formula & space group & system & theory & remark & result \\
\hline
KTlCl$_{2}$ & P$\bar{3}$m1 & - & PBEsol & - & elastic stiffness constant C$_{13}$ 16.37 GPa; elastic stiffness constant C$_{33}$ 38.66 GPa; elastic stiffness constant C$_{44}$ 13.04 GPa; Poisson's ratio (Hill) 0.326; longitudinal wave velocity of the polycrystalline aggregate 2.739 km/s; shear sound speed (polycrystalline) 1.392 km/s \\
LuYAl2O6 & Imm2 & - & MACE-MPA-0 (machine-learned potential) & without LO-TO splitting & maximum zone-center phonon frequency (no LO-TO splitting) 747 cm-1 \\
SeBr & Aea2 & - & r2SCAN & doubtful & directional harmonic mean hole mass ⟨1/m$_{h}$*⟩⁻¹ 1.431 m0 \\
zinc-blende SnC & F$\bar{4}$3m & ε_[110] = -0.8%, uniaxial & WC & - & theoretical lowest direct band-gap energy E$_{dir}$ 0.728 eV \\